| crystal | system | method | remark | result |
|---|---|---|---|---|
| wurtzite-type GaN with strontium substituted on 4.17% and germanium on 4.17% of the cation sites | no applied stress, one SQS realization with cell contents Ga44Sr2Ge2N48 | HSE06 | this method missed its lab check | calculated energy band gap (counting any defect levels) 2.8 eV |
| SnO2(110) (rutile, clean surface) | C atom (in C5H7O2; bonded to 3 H and C; one of 2 alike) of reacted acetylacetone (enol) (split into C5H7O2 (on Sn) and H (on O)), surface coverage 0.78 nm⁻² | r2SCAN+rVV10 | other products may be lower | length of the C–H bond 1.09 Å; C–C bond length 1.49 Å; height along the surface normal, measured from the adsorbate-free slab's topmost heavy atom 2.3 Å |